Calculated properties

PBE predicts that LaAlO3 (I4/mcm, no. 140) (remark: doubtful) has an optical birefringence (extraordinary minus ordinary) of 0.035.